GaAs (space group F-43m) doped with 6.9×10²⁰ cm⁻³ Zr occupying 3.12% of the Ga sublattice, periodic array of neutral dopants, at the undoped r2SCAN lattice, no spin-orbit coupling; LAK on r2SCAN geometries (remark: not checked against measurements); mean energy of the majority-spin Zr d level in the conduction band (above the valence band edge) 2.32 eV; bottom of the majority-spin Zr d level in the conduction band (above the valence band edge) 2.03 eV; top of the majority-spin Zr d level in the conduction band (above the valence band edge) 2.47 eV; filling of the majority-spin Zr d level in the conduction band 0.0 %; share on Zr of the majority-spin Zr d level in the conduction band 31 %